First-principles data

formula, symmetry, case, method, remark, result, measured
orthorhombic Ag4 I8 K2 Li1 Na1, "P222, No. 16", -, PBE0, -, calculated VBM–CBM gap 3.45 eV, -
tetragonal Cu1 Sc5 Zn4(101) surface, "P4/mmm, No. 123", 9.6 Å film, DFT-PBEsol, -, vacuum work function 3.61 eV, -
tetragonal Ba1 F5 I1 Pb2(100) surface, "P4/nmm, No. 129", 6.0 Å film, PET-OMat-S+D3(BJ) (machine-learned potential), -, E_surf 0.56 J/m², -
γ-TeO2(100) surface, -, 8.6 Å film, DFT-HSE06, -, EA 3.65 eV, -
monoclinic Ag3 Bi1 Cd2 O6(010) surface, "C2/m, No. 12", 5.1 Å film, WC, -, EA 5.11 eV, -
orthorhombic ordered HgS0.25Se0.75, "Pmm2, No. 25", "P-on-Se substitution (PSe) (site 1 of 2), 1 in 12", PET-OMAD-S (machine-learned potential), -, substitutional energy 1.04 eV, -
orthorhombic Br4 Cu2 K1 Li1(001) surface, "I222, No. 23", 4.2 Å film, PBEsol+D3(BJ), -, VBM depth below vacuum 5.46 eV, -
cubic Au1 In1 Mg1, "F-43m, No. 216", -, DFT-PBEsol, -, formation enthalpy -0.41 eV/atom, -
SnTiNb2S8, C2, "Li substituting for Sn, 1 in 4", r2SCAN+D3(BJ), -, D(E) averaged from about 0.4 eV below to about 0.4 eV above E_F 0.301 states/eV per atom, -
tetragonal In2 Ni1 Sc3, "P4/mmm, No. 123", -, DFT-PBEsol, -, D(E) averaged from about 0.4 eV below to about 0.4 eV above E_F 0.726 states/eV per atom; spin polarization ratio near the Fermi energy 4.50 %, -
Ag8Cu, P-1, -, SevenNet-0 (machine-learned potential), -, formation enthalpy 0.04 eV/atom, -
LuVO3 perovskite, -, -, CHGNet 0.3.0 (machine-learned potential), -, V/N 11.2 A^3/atom, -
hexagonal Ca3 In1 N3(0001) surface, "P63/m, No. 176", 5.0 Å film, r2SCAN+SOC, -, calculated lowest direct band-gap energy E_dir 1.387 eV, -
monoclinic Bi1 O4 V1, "C2, No. 5", "Sb-on-Bi substitution (Sb_Bi), 1 in 4", DFT-HSE06, -, calculated largest E_g near the Fermi energy 3.828 eV; calculated HOMO-LUMO gap 3.828 eV, -
spinel Mg2SiO4, -, "Mo-on-Si substitution (MoSi), 1 in 8", AM05+U, -, net magnetic moment of the simulation cell (spin only) 2.001 μ_B; highest spin moment of any atom 1.804 μ_B, -
tetragonal Cl2 Rb1, "I4/mmm, No. 139", "neutral native Rb interstitial (Rb_i), 30-atom cell", DFT-r2SCAN, -, net magnetic moment of the simulation cell (spin only) 1 μ_B, -
hexagonal Lu1 O2 Rb1(11-20) surface, "P63/mmc, No. 194", 6.8 Å film, DFT-r2SCAN, -, EA 0.82 eV, -
tetragonal Al5 Ir4 Ta1, "P4/mmm, No. 123", -, DFT-PBEsol, -, formation enthalpy -0.79 eV/atom, -
monoclinic Al3 As2 In2 P3(010) surface, "Cm, No. 8", 4.0 Å film, DFT-HSE06, -, mean NN distance 2.361 angstrom; film thickness measured between the outermost atomic centers 3.102 angstrom; minimum atomic pair distance r_min 2.283 angstrom, -
tetragonal Fe6 Ni2 Pd1 Pt1(110) surface, "P4mm, No. 99", 7.5 Å film, AM05, -, D(E) averaged from about 0.2 eV below to about 0.2 eV above E_F 0.966 states/eV per atom; spin polarization ratio near the Fermi energy -62.52 %; highest spin moment of any atom 3.150 μ_B, -
hexagonal Al2 Sr1(11-20) surface, "P6/mmm, No. 191", 9.3 Å film, DFT-r2SCAN, -, vacuum work function 3.73 eV, -
monoclinic Bi1 S2 Sb3 Te4, "Pm, No. 6", -, HSEsol, -, calculated lowest direct band-gap energy E_dir 0.600 eV, -
orthorhombic Hg1 S3 Zn2(010) surface, "Fdd2, No. 43", 17.6 Å film, PBEsol+D3(BJ), -, EA 4.59 eV, -
hexagonal Ba2 Mg6 Sn3, "P-62m, No. 189", -, SevenNet-l3i5 (machine-learned potential), -, formation enthalpy -0.38 eV/atom, -
Mg2Y4MnCrB2, I4/mmm, -, DFT-r2SCAN, -, polycrystalline shear wave velocity 3.486 km s⁻¹; θ_D from elastic constants 408.0 K, -
BaMnAs2O8, C2/m, "neutral O vacancy (site 1 of 3), 36-atom cell", DFT-HSE06, not the ground state, calculated largest E_g near the Fermi energy 2.197 eV; calculated HOMO-LUMO gap 2.197 eV; net magnetic moment of the simulation cell (spin only) 9 μ_B; highest spin moment of any atom 3.396 μ_B, -
hexagonal Fe1 Hf6 Sn2, "P-62m, No. 189", -, DFT-HSE06, -, formation enthalpy -0.23 eV/atom, -
orthorhombic As1 Pd8 Zn2, "Immm, No. 71", -, DFT-HSE06, doubtful: it includes the strain energy of another functional's geometry, formation enthalpy -0.51 eV/atom, -
tetragonal Co5 Pd1, "P4/mmm, No. 123", -, SevenNet-l3i5 (machine-learned potential), -, VRH shear modulus G 67.32 GPa; VRH Young's modulus 176.9 GPa; second-order elastic constant C11 276.5 GPa; second-order elastic constant C12 33.27 GPa; second-order elastic constant C13 154.2 GPa; second-order elastic constant C33 223.8 GPa, -
rhombohedral P1 Te2 Ti2, "R-3m, No. 166", "atomically thin sheet, 2 layers", DFT (LDA), -, D(E) averaged from about 0.2 eV below to about 0.2 eV above E_F 0.468 states/eV per atom, -
Ti3TaGa2N2, P3m1, -, DFT-PBEsol, -, D(E) averaged from about 0.4 eV below to about 0.4 eV above E_F 0.442 states/eV per atom, -
orthorhombic La1 Rh1 Si2(001) surface, "Cmcm, No. 63", 6.3 Å film, HSE12s+SOC, -, calculated VBM–CBM gap 0.00 eV, "bulk La1 Rh1 Si2 (oC16 (CeNiSi2 type), Cmcm): band gap 0 eV (a metal, no gap)"